DFT results

r2SCAN predicts that tetragonal Ag2MgSnTe4 in I-4, tetragonal has a formation energy from the elements of -0.39 eV atom⁻¹.